Calculated properties

| compound | symmetry | functional | remark | result |
|---|---|---|---|---|
| MoCrN2 | Pmm2 | PBEsol | without LO-TO splitting | top optical phonon 646 cm⁻¹ |
| Sc2Te2ClI | P3m1 | PET-OMAD-S+D3(BJ) (machine-learned potential) | - | bulk modulus 30 GPa |